Computed values

When a (100) film of BaCuGe3 (~9 Å thick, indexed on the ordered crystal's axes) is calculated with PBEsol, the calculated energy band gap is 0.00 eV.
When BaSr3Ir2O9 [P-3m1] is calculated with HSE06, the calculated energy band gap is 0.00 eV.
We ran MS-PBEl on hexagonal Y3RuGa3Ge2(10-10) [#189] (film thickness 11.9 Å) and found that its calculated energy band gap is 0.00 eV.
When monoclinic Y2ScZr3N6(010) [#12] (film thickness 9.8 Å) is calculated with HISS+SOC, the calculated energy band gap is 0.00 eV.